{"formula": "gamma′-TaCo₃", "case": "(1 1 1) face, d_slab = 4.1 Å", "xc": "DFT (r2SCAN)", "DOS within ~0.2 eV of EF [states/eV per atom]": 1.613}